Computed values

| crystal | symmetry | system | theory | remark | result | experiment |
|---|---|---|---|---|---|---|
| TiNbC | R3m | Si substituting for C (site 2 of 2), 1 in 8 | PBEsol | doubtful: this method may have relaxed the cell to another structure than the given one | density of states within about 0.4 eV of the Fermi level 0.738 states/eV per atom | - |
| rhombohedral Mg2Rh3Ge2 (10-11) surface | No. 166 | 7.2 Å film | r2SCAN+SOC | doubtful | density of states within about 0.2 eV of the Fermi level 0.582 states/eV per atom | - |
| cubic LiSr4B3N6 | No. 229 | Sr-site Ba, 1 in 16 | HISS | - | calculated widest gap near the Fermi level 3.832 eV; calculated gap between filled and empty levels 3.832 eV | - |
| CsRbMgSn | Amm2 | Sb substituting for Sn (site 1 of 2), 1 in 8 | HISS | doubtful | net spin moment of the cell 1 μB | - |
| Ta3W2Mo | P3m1 | (11-20) surface, 4.6 Å film | PBEsol | - | surface energy 3.04 J/m² | - |
| triclinic Ta3WMo8 | No. 1 | neutral vacant Ta site (site 1 of 3), 24-atom cell | r2SCAN | - | density of states within about 0.4 eV of the Fermi level 0.633 states/eV per atom | - |
| InP (1 1 0) surface | - | 18.7 Å film | HSE06 | - | surface energy 0.69 J/m² | surface energy = 0.86 J/m² ((110) face, fracture surface energy) |
| rhombohedral CaBi2ZrO6 | No. 146 | neutral vacant O site (2-fold site), 30-atom cell | HSE06 | - | mean outward shift of the defect site's first shell of neighbours 0.203 Å; largest shift of a host atom 0.602 Å | - |
| wurtzite AlAs | P63mc | - | PBEsol | - | hole mass (harmonic mean over directions) 0.292 m_e; shear modulus (Hill average) 38.12 GPa; Young's modulus (Hill average) 97.26 GPa; elastic constant C11 128.4 GPa; elastic constant C12 50.45 GPa; elastic constant C13 36.40 GPa | AlAs (F-43m): shear modulus = 42.4 GPa, Young's modulus = 116 GPa |
| Ba8Pd3Cu | R-3m | Pt substituting for Pd, 1 in 6 | SOGGA | doubtful: it includes the strain energy of another functional's geometry | substitution energy -0.60 eV | - |
| tetragonal TiTa4Mo5 | No. 123 | - | r2SCAN+SOC | - | density of states within about 0.2 eV of the Fermi level 0.886 states/eV per atom | - |
| orthorhombic BaMnZnSe3 | No. 63 | - | EV93 | not the ground state | calculated widest gap near the Fermi level 0.991 eV; calculated gap between filled and empty levels 0.991 eV | - |
| monoclinic Cs4Bi2O5 | No. 8 | - | PBEsol | - | volume 27.6 Å³ per atom | - |
| trigonal LiCrSe2 (11-20) surface | No. 164 | 10.9 Å film | r2SCAN | - | net magnetic moment 0.75 μB per atom | - |
| Ge3Sn2C3 | Fmm2 | - | r2SCAN | - | volume 16.4 Å³ per atom | - |
| trigonal LaScPd2Ga2 (10-10) surface | No. 164 | 3.8 Å film | mBEEF | - | work function 4.20 eV | - |
| FeNi5 | Pmmm | (110) surface, 8.0 Å film | PBEsol | - | net magnetic moment 0.98 μB per atom | - |
| Rb2GeClBr3 | Immm | (100) surface, 5.2 Å film | HSE06 | - | calculated band gap 2.76 eV | - |
| monoclinic Cr2Ag2SbS6 | No. 12 | - | LDA | doubtful: it includes the strain energy of another functional's geometry | formation energy -0.44 eV per atom | - |
| monoclinic LaZnHfAs3 | No. 11 | neutral vacant La site, 24-atom cell, from the pure elements | OFR2 | doubtful: it includes the strain energy of another functional's geometry | formation energy 5.61 eV | - |
| tetragonal Zn3Al2Sn3N8 | No. 81 | Al-site Ge (site 2 of 2), 1 in 4 | HSE06 | doubtful: it includes the strain energy of another functional's geometry | substitution energy 2.98 eV | - |
| trigonal NbMoSe3Te | No. 164 | Se-site Bi (site 3 of 3), 1 in 18 | optB88-vdW | - | density of states within about 0.4 eV of the Fermi level 0.589 states/eV per atom | - |
| tetragonal Pt8Al21 | No. 88 | - | MN12-SX | - | density of states within about 0.4 eV of the Fermi level 0.165 states/eV per atom | - |
| NbCoGe | P63mc | (11-20) surface, 6.0 Å film | PBEsol | - | density of states within about 0.2 eV of the Fermi level 0.954 states/eV per atom; spin polarisation near the Fermi level -18.57 %; largest spin moment on one atom 0.562 μB | - |